SrCaHgSn (P4/nmm) was studied in DFT-r2SCAN, where its energy above the convex hull of competing phases equals -2 meV per atom. NiO₅Pd₄ (Ama2) was studied in r2SCAN+U, where its energy above the convex hull of competing phases equals 28 meV per atom. Within r2SCAN+rVV10, TiNiSb (P63mc) is found to have an energy above the convex hull of competing phases of 60 meV per atom and a density of states at the Fermi level of 0.42 per eV per atom. Within r2SCAN+U, TiVSiO6 (P42nm) is found to have an energy above the convex hull of competing phases of 77 meV per atom. TiW (Fd3̄m) was studied in DFT-r2SCAN (remark: with spin-orbit coupling), where its energy above the convex hull of competing phases equals 41 meV per atom. O₃TiZr₂ (P6̄2m) was studied in r2SCAN+U, where its energy above the convex hull of competing phases equals 72 meV per atom. Within DFT-r2SCAN, CaDy2Ta2WN6 (C2221) (remark: with spin-orbit coupling) is found to have an energy above the convex hull of competing phases of 41 meV per atom. Within DFT-r2SCAN, CGaHg₂ (P2₁/c) (remark: with spin-orbit coupling) is found to have an energy above the convex hull of competing phases of 58 meV per atom. Within DFT-r2SCAN, K₈Mo₇O₂₄Ta (P4/mmm) is found to have an energy above the convex hull of competing phases of 6 meV per atom and a density of states at the Fermi level of 0.22 per eV per atom. LiYMgMoN4 (Pc) was studied in DFT-r2SCAN, where its energy above the convex hull of competing phases equals 61 meV per atom. Within r2SCAN+rVV10, AgCl (silver chloride) (P4/nmm) is found to have an energy above the convex hull of competing phases of 47 meV per atom. Ag2Mg2CdSe4 (R-3m) was studied in r2SCAN+rVV10, where its energy above the convex hull of competing phases equals 64 meV per atom. Within DFT-r2SCAN, AgNa₂PS₄ (P2₁) is found to have an energy above the convex hull of competing phases of 30 meV per atom. Within r2SCANh, NbNdO₆Ti (Pna2₁) is found to have an energy above the convex hull of competing phases of 1 meV per atom. SbSe (Pbcm) was studied in r2SCAN+rVV10, where its energy above the convex hull of competing phases equals 25 meV per atom. Within r2SCAN+rVV10, Ba3Th3Cu6Sb8 (R3) (remark: with spin-orbit coupling) is found to have an energy above the convex hull of competing phases of 41 meV per atom. Within r2SCAN+D4, CIY (C2/m) is found to have an energy above the convex hull of competing phases of -12 meV per atom. Within r2SCAN+rVV10, Cd₇In₃Rb₃Sb₁₃Tl (Cm) is found to have an energy above the convex hull of competing phases of 10 meV per atom. VNiPt2 (Pmmn) was studied in DFT-r2SCAN, where its energy above the convex hull of competing phases equals -35 meV per atom and its density of states at the Fermi level equals 0.63 per eV per atom. Within DFT-r2SCAN, Al₃Ca₃Si₅Sr (P3m1) is found to have an energy above the convex hull of competing phases of 42 meV per atom and a density of states at the Fermi level of 0.30 per eV per atom. O₄SbSc (Cmmm) was studied in DFT-r2SCAN, where its energy above the convex hull of competing phases equals -83 meV per atom. Within r2SCAN+rVV10, NaLiV2Mo2O12 (P1) is found to have an energy above the convex hull of competing phases of 51 meV per atom. Nd₂WO₆ (neodymium oxytungstate) (P2₁2₁2₁) was studied in r2SCAN+U, where its energy above the convex hull of competing phases equals 19 meV per atom. LaTmSc2O6 (Pmc21) was studied in DFT-r2SCAN, where its energy above the convex hull of competing phases equals 36 meV per atom. Within r2SCAN+rVV10, CuLa₂SSbSe₄ (Pnma) is found to have an energy above the convex hull of competing phases of 48 meV per atom. Bi₂MgNaTe₆Y₆ (P3m1) was studied in r2SCAN+rVV10 (remark: with spin-orbit coupling), where its energy above the convex hull of competing phases equals 31 meV per atom. SeTeW (R3m) was studied in r2SCAN+rVV10 (remark: with spin-orbit coupling), where its energy above the convex hull of competing phases equals 55 meV per atom. Bi₂FeCrO₆ (bismuth iron chromium oxide) (R3) was studied in DFT-HSE06 (remark: with spin-orbit coupling), where its energy above the convex hull of competing phases equals 52 meV per atom. When SnS (Pnma) is measured, the cohesive energy is 682 kJ/mol (heats of formation). Within DFT-r2SCAN, alpha-SnS (Pnma) is found to have an energy above the convex hull of competing phases of 11 meV per atom and an atomization energy per atom of 3.58 eV per atom. Cu₂O₁₁Ta₄ (C2/c) was studied in r2SCAN+U, where its energy above the convex hull of competing phases equals 21 meV per atom. Within DFT-r2SCAN, Mg₂O₃Ti (P6₃/mmc) is found to have an energy above the convex hull of competing phases of 39 meV per atom. GeN₄Si₂ (Cc) was studied in DFT-r2SCAN, where its energy above the convex hull of competing phases equals 11 meV per atom.